Computed values

Calculations on MoGeSi (I4mm) (-1.5% uniaxial strain along [001]) with PBE yield a theoretical E_g of 0.00 eV.